Calculations on Tb3ReB7 (Cmcm) with DFT (r2SCAN) yield a volume per atom of 12 Å^3/atom. With r²SCAN+rVV10, we obtain for Hg2TeO4 (C2/c) a 2p orbital population per O atom (occupied states) of 5.0 and a VBM-referenced center of mass of the occupied O 2p partial DOS of -3.03 eV. With DFT (r2SCAN), we obtain for CaNb2Ga4 (I4/mmm) a λ at the reflectance dip of 460 nm and a dip reflectance of 43 %. With DFT (r2SCAN), we obtain for HfTa2Sn (P21/m) an ε″ (interband, 3 eV) of 14 and an ε″ (interband, 5 eV) of 13. Calculations on C2H5ClCuO4 (P21/c) with r²SCAN+rVV10 yield an effective density of states for holes at room temperature of 3.2e+20 cm⁻³, an energy separation to the next valence band of the same spin of 0.00 eV and an energy separation between the spin-up and spin-down valence-band maxima of 0.11 eV. Calculations on ZrTi2Te4 (C2/m) with r²SCAN+rVV10 yield an unscreened plasma frequency of 1.87 eV, a vF,rms of 2.78 ×10⁵ m/s, a λ × ρ0 of 41.1 ×10⁻¹⁶ Ω m², a min. plasma freq. of 1.37 eV, an ωp,max of 2.39 eV and a resistivity–mean free path product along the best axis of 24.6 ×10⁻¹⁶ Ω m². With r²SCAN+rVV10, we obtain for K3Bi2InS6 (C2/m) a computed minimum direct band gap with spin-orbit coupling of 1.64 eV. Calculations on YRh5Sn2 (Immm) with DFT (r2SCAN) yield a bulk modulus B of 146 GPa.